Computed values

Calculations on CaCuHg2F8 (space group P-1, No. 2) with r2SCAN+U yield a magnetic moment per atom of 0.08 Bohr magnetons per atom.